DFT results

[DFT-HSE06] RaAs2O6 (#162): lattice parameter along the a axis = 4.897 angstrom, lattice parameter c = 6.036 angstrom
[DFT-r2SCAN] CuInSnS4 thiospinel (#74), substitutional Si on the In site (Si_In), 1/4 substitution: lattice parameter along the a axis = 7.387 angstrom, b lattice parameter = 7.379 angstrom, lattice parameter c = 10.44 angstrom, average bond length at the dopant site (6 nearest neighbors) = 2.388 angstrom, change in cell volume per atom = -2.280 %
[r²SCAN+D3(BJ)] NbSe2 (P63/mmc), Al substituting for Nb (site 1 of 2), 1 in 12: lattice parameter along the a axis = 3.493 angstrom, lattice parameter c = 24.86 angstrom, average bond length at the dopant site (6 nearest neighbors) = 2.529 angstrom, change in cell volume per atom = 0.889 %
[DFT-r2SCAN] La-Rh-Pt compound La3Rh2Pt7 (#12): lattice parameter along the a axis = 9.422 angstrom, b lattice parameter = 5.440 angstrom, lattice parameter c = 9.452 angstrom
[DFT-r2SCAN] magnesium cadmium zinc oxide (MgCd3Zn2O6) (#146), substitutional Al on the Mg site (Al_Mg), 1/4 substitution: lattice parameter along the a axis = 5.832 angstrom, lattice parameter c = 16.96 angstrom, average bond length at the dopant site (4 nearest neighbors) = 1.808 angstrom, change in cell volume per atom = -0.454 %
[DFT-r2SCAN] Cd3Zn4SSe6 (#8), substitutional In on the Cd site (In_Cd) (site 1 of 3), doped with 16.7% indium: lattice parameter along the a axis = 13.72 angstrom, b lattice parameter = 4.096 angstrom, lattice parameter c = 12.51 angstrom, average bond length at the dopant site (4 nearest neighbors) = 2.712 angstrom, change in cell volume per atom = 1.310 %
[DFT-r2SCAN] chalcopyrite AgGaSe2, substitutional Mo on the Ga site (Mo_Ga), 1/10 substitution: lattice parameter along the a axis = 6.004 angstrom, lattice parameter c = 11.09 angstrom, average bond length at the dopant site (4 nearest neighbors) = 2.434 angstrom, change in cell volume per atom = 0.488 %
[DFT-r2SCAN] magnesium copper tin selenide (MgCu2SnSe4) (#82), substitutional As on the Se site (As_Se), 1/16 substitution: lattice parameter along the a axis = 5.733 angstrom, lattice parameter c = 11.67 angstrom, average bond length at the dopant site (4 nearest neighbors) = 2.458 angstrom, change in cell volume per atom = -0.123 %
[DFT-HSE06] NaBaBO3 (#12), substitutional N on the O site (N_O) (site 1 of 2), 1/24 substitution: lattice parameter along the a axis = 9.579 angstrom, b lattice parameter = 5.564 angstrom, lattice parameter c = 6.228 angstrom, average distance from the dopant site to its nearest neighbor = 1.436 angstrom, change in cell volume per atom = 0.652 %
[DFT-r2SCAN] SrIr2In2 (P4/nmm): lattice parameter along the a axis = 4.565 angstrom, lattice parameter c = 10.83 angstrom, density = 10.32 g/cm³, mean nearest-neighbour (NN) spacing = 2.805 angstrom, separation of the closest pair of atoms = 2.644 angstrom
[DFT-HSE06] cadmium mercury zinc sulfide (Cd2Hg2ZnS5) (#119): lattice parameter along the a axis = 4.095 angstrom, lattice parameter c = 29.18 angstrom, density = 5.780 g/cm³, mean nearest-neighbour (NN) spacing = 2.497 angstrom, separation of the closest pair of atoms = 2.388 angstrom
[DFT-r2SCAN] scandium hafnium zirconium nitride (ScHf2ZrN4) (#10): lattice parameter along the a axis = 5.551 angstrom, b lattice parameter = 3.201 angstrom, lattice parameter c = 5.557 angstrom
[DFT-r2SCAN] Ta-Ag-Cu compound TaAg2Cu (#123): lattice parameter along the a axis = 2.797 angstrom, lattice parameter c = 8.112 angstrom, density = 12.04 g/cm³, mean nearest-neighbour (NN) spacing = 2.723 angstrom, mean bond length at the Ag site for 12-fold coordination = 2.823 angstrom
[DFT-r2SCAN] Mo3S3I (#148): lattice parameter along the a axis = 9.744 angstrom, lattice parameter c = 10.53 angstrom; vs lab value: a = 9.64, c = 10.44 Å
[DFT-r2SCAN] Zr-Nb-Fe compound Zr2Nb3Fe (#166), substitutional Mo on the Fe site (Mo_Fe), 1/4 substitution: lattice parameter along the a axis = 5.603 angstrom, lattice parameter c = 12.48 angstrom, average bond length at the dopant site (6 nearest neighbors) = 2.717 angstrom, change in cell volume per atom = 1.393 %
[DFT-r2SCAN] Sr-Pt-Zn compound Sr2PtZn (#38), substitutional Hg on the Zn site (Hg_Zn), 1/6 substitution: lattice parameter along the a axis = 4.471 angstrom, b lattice parameter = 4.513 angstrom, lattice parameter c = 11.43 angstrom, average bond length at the dopant site (2 nearest neighbors) = 2.853 angstrom, change in cell volume per atom = 0.775 %